crystal	space group	functional	formation enthalpy [eV/atom]
TaRh$_{2}$B$_{2}$	No. 144	PBE	-0.34
RbLi2P	Pmmn	LAK	-0.64
Ba$_{2}$Pd$_{3}$O$_{4}$Br$_{2}$	No. 139	HSE06	-1.40
thallium(I) orthovanadate (Tl$_{3}$VO$_{4}$)	No. 31	r2SCAN	-1.68
Li$_{3}$SnBi$_{2}$	No. 141	r2SCAN	-0.35
Au4 Bi1 Pr1	F4̄3m	r2SCAN	-0.46
Hf$_{2}$MnCo$_{4}$Sn	No. 227	r2SCAN	-0.37
ScZrMn4	P-3m1	r2SCAN	-0.15